First-principles data

Si at the Σ7 (321)[-111] symmetric tilt grain boundary in bcc W, one impurity atom per 0.94 nm² / r²SCAN (remark: not checked against measurements) / E_seg^FS (substitutional site in bulk W → most stable site on either fracture surface, negative = bound): -2.30 eV